Simulation summary

At the DFT-r2SCAN level, an O atom (bonded to 2 In, 1 Ga and 1 Zn; 2.53 Å from the defect) at an O vacancy holding two H (charge +2; as one H on metal and a hydroxyl; the missing O was bonded to 2 In and 2 Ga; nearest metals Ga at 1.8 Å, In at 2.0 Å, Ga at 2.4 Å, In at 2.6 Å and In at 3.7 Å) in a-InGaZnO4 cooled at a rate of 270 × 10¹² K/s (remark: such values missed their lab check; a learned potential made the glass) shows a nuclear quadrupole coupling constant C_Q of ¹⁷O of 4.31 MHz and an EFG asymmetry parameter η of 0.40.
At the DFT-r2SCAN level, an O atom (bonded to 4 In; 2.84 Å from the defect) at interstitial H (charge -1; as H on metal; nearest metals In at 1.9 Å, In at 2.3 Å, In at 2.7 Å, In at 3.2 Å and Ga at 3.4 Å) in amorphous In-Ga oxide (In:Ga = 1:1) (remark: such values missed their lab check; a learned potential made the glass; usually not the lowest form at this charge) shows a nuclear quadrupole coupling constant C_Q of ¹⁷O of -1.63 MHz and an EFG asymmetry parameter η of 0.80.
According to HSE06 on r2SCAN geometries, an O atom (bonded to 3 Ga at 1.86 to 1.97 Å) in amorphous indium gallium zinc oxide with an atomic ratio of In:Ga:Zn = 2:1:1 (defect-free, quenched sample 2) (remark: such values missed their lab check; a learned potential made the glass) has a nuclear quadrupole coupling constant C_Q of ¹⁷O of 5.09 MHz.